Formula & Symmetry & System & Theory & Remark & Highest optical phonon frequency at Γ [cm^-1] \\
\hline
BaBiO2I & I4mm & +4.5% shear strain between [100] and [001] & r²SCAN & without LO-TO splitting & 402 \\
SrAlInSnO6 & R3 & +2% biaxial strain in the (11-20) plane, other dimensions held & r²SCAN & without LO-TO splitting & 582 \\